With r²SCAN, we obtain for interstitial titanium in hafnon (HfSiO<sub>4</sub>) a net atomic charge of Ti from Bader analysis, defect charge state +4 of 2.27 e, a net atomic charge of Ti from Bader analysis, defect charge state +3 of 1.97 e, a net atomic charge of Ti from Bader analysis, defect charge state +2 of 1.62 e, a net atomic charge of Ti from Bader analysis, defect charge state -1 of 1.97 e and a net atomic charge of Ti from Bader analysis, defect charge state -2 of 1.60 e. With r²SCAN+rVV10, we obtain for titanium at the aluminum position in AlGaSb<sub>2</sub> (space group P-4m2) (an ordered alloy) a net atomic charge of Ti from Bader analysis, defect charge state +1 of 1.37 e, a net atomic charge of Ti from Bader analysis, defect charge state 0 of 1.30 e and a net atomic charge of Ti from Bader analysis, defect charge state -1 of 1.17 e.